Calculated properties

| Crystal | Space group | Case | Functional | Remark | Result |
|---|---|---|---|---|---|
| monoclinic indium gallium zinc oxide (InGaZnO4) | P2/m | Hf_In–V_In, Ga and Zn arranged in rows, -1 charge state, total spin 1/2, on two In sites, one bonded to 6 O at 2.19 Å on average, the other to 6 O at 2.19 Å on average, near-C1 symmetry | HSE | - | net spin on all the Ga atoms 0.00 electrons; net spin on all the Hf atoms 0.00 electrons; net spin on all the In atoms -0.01 electrons; net spin on all the O atoms 1.00 electrons; net spin on all the Zn atoms 0.01 electrons |
| α-gallium mononitride | - | Mg_Ga, 0 charge state, S = 1/2, symmetry close to C1 | r2SCAN on HSE06 geometries | may not be the lowest state of this charge; the cell is far too small for this state | net spin on all the Ga atoms -0.05 electrons; net spin on all the Mg atoms 0.00 electrons; net spin on all the N atoms 1.04 electrons |